Calculated properties

Formula & Method & Base-10 logarithm of the hole concentration per cm³ & log10 of the compensating charge concentration in cm⁻³ & Chemical potential excess over saturation [eV] \\
\hline
4H-SiC:Al ([Al] = 10^20.7 cm⁻³, growth temperature 2200 °C, anion share 1) & VASP (PBEsol) & 20.70 & 17.66 & -0.00406 \\